Computed values

An arsenic-on-gallium antisite adjacent to an oxygen atom occupying an arsenic lattice site in gallium(III) arsenide (charge 0, spin 1/2, about C3v symmetry, nucleus: As with 4 Ga at 2.45 to 2.51 Å, 4.54 Å from the atom with the most spin, mean of 6 alike) was studied in DD-PBE0 on HSE06 geometries (remark: this charge is never the stable one; the cell is far too small for this state), where its ⁷⁵As nuclear quadrupole coupling constant equals -28.0 MHz and its integrated spin magnetization in the atom's Voronoi volume equals 0.014 electrons.